{"compound": "TiBr4 on the Si(100)-(2×1):Cl surface, one Cl on every dimer atom", "system": "coverage 0.85 per nm², intact", "method": "r2SCAN+rVV10", "shortest nonbonded distance from adsorbate Ti to surface Cl [Å]": 3.90, "largest change in Br-Ti bond length on adsorption [Å]": 0.007}
{"compound": "Ti(NMe2)4 adsorbed on Si0.5Ge0.5(100)-(2×1), with one Cl on each dimer atom", "system": "coverage 0.82 per nm², intact", "method": "r2SCAN+rVV10", "remark": "the gap nearly closes, so it's sensitive to the cell and method; one random arrangement of the alloy; at best metastable, as a reacted form is lower in r2SCAN+rVV10", "shortest nonbonded distance from adsorbate Ti to surface Cl [Å]": 3.97, "largest change in Ti-N bond length on adsorption [Å]": 0.011}